{"formula": "OH-terminated α-cristobalite SiO₂(101) with 4.9 single Si-OH groups per nm²", "case": "band of the antisymmetric C-H stretch of CH3 bonded to N (the lower in wavenumber of 2 such; 5 modes per cell) at the reacting site after the step O-SiMe3* + ZrCp(NMe2)3 → O-Zr(C5H5)(NMe2)2* + SiMe3(NMe2) (earlier: SiMe3(NMe2) binds at O-H and loses NMe2 as HNMe2), cell area 1.6 nm²", "xc": "rev-vdW-DF2", "remark": "such values missed their lab check in r2SCAN+rVV10; the product may have lower forms", "intensity-weighted centroid of the harmonic frequencies [cm⁻¹]": 2909}